Simulation summary

formula & system & theory & remark & log10 of the attempt frequency for reaction from the adsorbed state in s⁻¹ at 250 °C & base-10 logarithm of the unimolecular rate constant from the adsorbed state in s⁻¹ at 250 °C \\
\hline
methylated amorphous SiO2 (a model of SiOCH), with 2.8 Si-CH3 and 1.4 OH per nm² & reaction toluidine → C7H8N* + H* (by N-H scission, opening one of the surface's Si-O bonds; toluidine = p-toluidine), 1.45 nm² cell, gas at 10 Pa & transition-state theory on r²SCAN+rVV10 & this method missed its lab check on sticking probabilities; one patch of a glass that a learned potential made; the slab may have a lower form; with estimated vibrations & 12.0 & -5.3 \\
clean Ru(0001) surface & reaction Ru(chd)(CO)3 → Ru(chd)(CO)3* (between the inhibitors; Ru(chd)(CO)3 = tricarbonyl(1,3-cyclohexadiene)ruthenium) at a full inhibitor layer of ethanol (bound by EtOH → C2H5O* + ½ H2; 5.7 per nm²), less one molecule per cell,, 1.57 nm² periodic slab, gas held at 10 Pa & transition-state theory on r²SCAN+rVV10 & not checked against measurements; from a constrained structure, not a true saddle; the top may be a constrained point on the way into the layer; with estimated vibrations & 10.6 & 3.2 \\